crystal, symmetry, case, method, remark, result
Ga3Al3InP4Sb3, Cm, +3% biaxial strain in the (001) plane, DFT (LDA), -, calculated minimum direct band gap 0.310 eV
In2TeSSe, Cc, -, DFT-r2SCAN, without LO-TO splitting, highest-frequency Γ mode without LO–TO splitting 318 1/cm
ZnRu3, P-6m2, -, PET-OMat-S (machine-learned potential), -, cell volume per atom 13.9 Å³/atom
Nb2ScK3O8, P-3m1, -, DFT-r2SCAN, -, E_form -2.82 eV/atom
ZrTi4MoN6, P3m1, -, DFT-PBEsol, -, incompressibility 301 GPa
InNiBi, F-43m, -, PET-OMAD-S (machine-learned potential), -, aggregate compressional wave velocity VP 3.503 km/s; transverse elastic wave velocity in the polycrystal 1.752 km/s; elastic Debye temperature θD 211.2 K
Sn3Pb3S2Se4, C2, -, optB86b-vdW, doubtful: it includes the strain energy of another functional's geometry, E_form -0.55 eV/atom
V2RhC, R3m, -, DFT-PBEsol, -, incompressibility 261 GPa